First-principles data

| formula | space group | system | theory | remark | result |
|---|---|---|---|---|---|
| cesium yttrium lutetium fluoride CsYLuF7 | Amm2, orthorhombic | - | SevenNet-0 (machine-learned potential) | - | cell volume per atom 18 Å³ per atom |
| calcium titanate-type magnesium aluminate | - | +1% uniaxial strain along [001] | r²SCAN | - | total energy per atom referenced to zero strain 0.973 meV/atom; stress along the uniaxial loading direction (positive for tension) 3.628 GPa |
| NbW3 intermetallic | Immm, orthorhombic | - | WC | doubtful | ⟨v_F⟩ 7.703 10⁵ m/s |
| Cs2ThCl4I2 | C2/m, monoclinic | - | GGA-PBEsol | - | Debye temperature derived from elastic moduli 93.68 K |
| Ti6HfNb2In3 | Cmmm | +2.4% biaxial strain in the (001) plane | WC | - | N(E) within ~0.4 eV of E_F 1.259 states/eV per atom |
| TiIrAgAl6 intermetallic | P4mm, tetragonal | - | GGA-PBEsol | - | single-crystal elastic constant C33 172.2 GPa; single-crystal elastic constant C44 56.87 GPa; ν (Hill average) 0.284; isotropic aggregate V_P 5.749 km/s; aggregate shear-wave velocity V_S 3.156 km/s; Debye temperature derived from elastic moduli 398.6 K |
| RhCu2In intermetallic | P4/mmm, tetragonal | - | HSE | - | cell volume per atom 14 Å³ per atom |
| Tl2SbBi | I-42d, tetragonal | - | GGA-PBEsol | - | cell volume per atom 38 Å³ per atom |
| sodium indium selenide NaInSe2 | C2, monoclinic | on the lattice of NaInS2 | DD-r2SCANH | - | calculated smallest valence-to-conduction band gap at the same k-point 2.690 eV |
| cadmium mercury zinc telluride Cd2HgZnTe4 | Cm, monoclinic | - | WC | - | CBM effective mass 0.03 m₀ |
| CsRbNa2Se2 | P4mm | - | GGA-PBEsol | - | formation energy -1.1 eV atom⁻¹ |
| NbCu intermetallic | Cmcm, orthorhombic | on the lattice of NbIr | HSE | - | calculated bandgap 0.0 eV |
| BaIrNiAg intermetallic | R3m, rhombohedral | - | MACE-MPA-0 (machine-learned potential) | - | single-crystal elastic constant C44 13.55 GPa; ν (Hill average) 0.327; isotropic aggregate V_P 3.228 km/s; aggregate shear-wave velocity V_S 1.636 km/s; Debye temperature derived from elastic moduli 190.6 K |
| cesium copper telluride CsCuTe | P63/mmc, hexagonal | - | GGA-PBEsol | - | bulk elastic modulus 32 GPa |
| sodium lead sulfide Na2Pb2S3 | C2/m, monoclinic | - | HSE | - | softest optical mode frequency at q = 0 (negative if unstable) 24.38 cm⁻¹ |
| KAcSnPbSe4 | I-4m2 | - | HSE | - | hole effective mass (harmonic mean over directions) 0.126 m₀ |
| W5Nb3 intermetallic | P-4m2, tetragonal | - | GGA-PBEsol | - | cell volume per atom 17 Å³ per atom |
| potassium cobalt oxide KCoO2 | P4/nmm, tetragonal | - | r²SCAN | not the ground state | net magnetization 1.0 Bohr magnetons per atom |
| CoPSe (cobalt phosphoselenide) | P213, cubic | - | optPBE-vdW | - | formation energy -0.4 eV atom⁻¹ |
| RuRhSn4 intermetallic | I422, tetragonal | - | LDA | doubtful | N(E) within ~0.4 eV of E_F 0.491 states/eV per atom |
| MgHg3RhNi | C2/m | - | optB88-vdW | - | N(E) within ~0.2 eV of E_F 0.446 states/eV per atom |
| titanium tantalum germanide Ti2TaGe6 | C222, orthorhombic | - | GGA-PBEsol | - | cell volume per atom 16 Å³ per atom |
| magnesium cadmium zinc sulfide MgCd2Zn3S6 | P3m1, trigonal | - | HSE | - | calculated bandgap 2.6 eV |
| ScMo5 intermetallic | C2/m, monoclinic | -0.75% biaxial strain in the (001) plane | HSE | - | calculated bandgap 0.0 eV |